r2SCAN+rVV10 predicts that the (10-10) surface of hexagonal Br3La [No. 176] (top layer Br, then Br and La) has a tensile surface stress averaged over directions of 0.4 N/m.
r2SCAN+U gives a neutral vacancy on the oxygen sublattice (V_{O}) in MoO6Y3 [No. 148] (18f (0.03, 0.21, 0.4), under oxygen-rich growth conditions) a formation energy of 6.4 eV.
r2SCAN+rVV10 predicts that the (110) surface of antiperovskite OSnSr3 [No. 221] (top layer half a plane of Sr, then SrSnO) has a surface energy of 0.8 J/m².
DD-RSH-CAM gives a vacancy on the carbon sublattice (V_{C}) in CCsNSe [No. 62] a transition level above valence band (+2/+1) of 0.30 eV, a transition level below conduction band (+2/+1) of 6.28 eV, a transition level above valence band (+1/0) of 1.46 eV, a transition level below conduction band (+1/0) of 5.12 eV, a transition level above valence band (0/-1) of 4.23 eV and a transition level below conduction band (0/-1) of 2.35 eV.
r2SCAN with HSE06 band edges predicts that magnesium incorporated on the indium sublattice (Mg_{In}) in CuInSe4Zn2 [No. 121] (remark: further charges may be stable) has a transition level above valence band (0/-1) of 0.21 eV and a transition level below conduction band (0/-1) of 1.23 eV.
r2SCAN with HSE06 band edges gives a vacancy on the copper sublattice (V_{Cu}) in enargite-type Cu3PSe4 (Wyck. 2a, frac. coords. 0 0.15 0, most defect-favoring growth limit) a formation energy with Fermi level at valence band top (charge 0) of 0.13 eV and a formation energy with Fermi level at valence band top (charge -1) of 0.17 eV.
DFT (r2SCAN) predicts that the (101) surface of O5TaV [No. 85] (top layer O, then half a plane of O and O) has a filled surface states above valence top of 0.14 eV and a tensile surface stress averaged over directions of 1.3 N/m.
r2SCAN+rVV10 with HSE06 band edges predicts that strontium incorporated on the gold sublattice (Sr_{Au}) in Au3K3Sb2 [No. 166] (at the defect's most favorable μ limit) (remark: further charges may be stable) has a formation energy with Fermi level at valence band top (charge +1) of 1.22 eV and a formation energy with Fermi level at valence band top (charge 0) of 2.60 eV.
r2SCAN+rVV10 with HSE06 band edges gives a sulfur-on-antimony antisite defect (S_{Sb}) in RbS2Sb [No. 2] (2i site, fractional coordinates 0.31, 0.42, 0.85, growth regime where this defect forms most readily) a formation energy with Fermi level in mid gap of 0.48 eV.
DFT (r2SCAN) gives the (210) surface of AsPdSe [No. 198] (top layer As, then As and 2 Pd) a work function of 5.0 eV.
DFT (r2SCAN) gives Aurivillius-phase Bi2O9SrTa2 [No. 36] a nearest neighbours (Ta–O) of 1.88 Å, a nearest neighbours (Bi–O) of 2.16 Å and a nearest neighbours (Sr–O) of 2.53 Å.
hybrid DFT (HSE06) gives a vacancy on the fluorine sublattice (V_{F}) in hexagonal F3MgRb (Wyck. 6h, x/a = 0.52, y/b = 0.04, z/c = 0.25) (remark: further charges may be stable) a transition level above valence band (+1/0) of 7.27 eV, a transition level below conduction band (+1/0) of 2.03 eV, a transition level above valence band (0/-1) of 8.70 eV and a transition level below conduction band (0/-1) of 0.60 eV.
DFT (r2SCAN) predicts that the (001) surface of Ca2Zn3Si [Fmmm] (ending in 2 Ca over 2 Zn and, on the other side, ending in 2 Zn over ZnSi) has a mean surface energy of 1.19 J/m² and a mean tensile surface stress averaged over directions of 0.3 N/m.
DFT (r2SCAN) predicts that a disordered solid solution of B0.967Ru0.033As [No. 216] has a volume of 14 Å³ per atom.
r2SCAN with HSE06 band edges predicts that interstitial sulfur (S_{i}) in chalcopyrite AgGaS2 has a transition level above valence band (+1/0) of 0.50 eV and a transition level below conduction band (+1/0) of 1.75 eV.
r2SCAN with HSE06 band edges gives nitrogen incorporated on the selenium sublattice (N_{Se}) in CuOSeY [No. 129] (at the defect's most favorable μ limit) a formation energy with Fermi level at valence band top (charge -1) of 4.39 eV.
r2SCAN+rVV10 gives Cd3ZnSe4 [P-43m] a nearest neighbours (Zn–Se) of 2.46 Å and a nearest neighbours (Cd–Se) of 2.64 Å.
DFT (r2SCAN) gives the (001) surface of Ba2PtSr [No. 52] (top layer half a plane of Sr, then Pt) a surface energy of 0.5 J/m².
DFT (r2SCAN) gives a dilute Ti dopant in GaGeMn [No. 129] (remark: it replaces Mn; with a chemical potential of -0.4 eV for the replaced atom) a heat of solution from its element of -1.27 eV.
r2SCAN with HSE06 band edges gives a vacancy on the platinum sublattice (V_{Pt}) in CdGeO5Pt [No. 15] (remark: further charges may be stable) a unpaired electrons (charge -2) of 2 and a unpaired electrons (charge -4) of 0.00.
DFT (r2SCAN) predicts that the (011) surface of Au3GeLa4 [No. 25] (top layer La, then Au, Au, La, La and Ge and, on the other side, top layer La, then Au and Ge) has a mean surface energy of 1.06 J/m² and a mean tensile surface stress averaged over directions of 0.4 N/m.
DFT (r2SCAN) predicts that the (101) surface of AsPd5Tl [No. 123] (top layer Pd, then Pd and Pd and, on the other side, top layer Pd, then Pd and TlAs) has a mean surface energy of 1.27 J/m² and a mean tensile surface stress averaged over directions of 0.7 N/m.
r2SCAN with HSE06 band edges predicts that aluminum incorporated on the germanium sublattice (Al_{Ge}) in ordered Ge0.75Si0.25O2 [No. 154] (Wyckoff position 3a (0.27, 0, 2/3)) (remark: further charges may be stable) has a transition level above valence band (0/-1) of 2.29 eV and a transition level below conduction band (0/-1) of 3.56 eV.
r2SCAN with HSE06 band edges gives lithium incorporated on the zinc sublattice (Li_{Zn}) in As4BeGe2Zn [No. 82] (at the defect's most favorable μ limit) a formation energy with Fermi level in mid gap of 0.31 eV.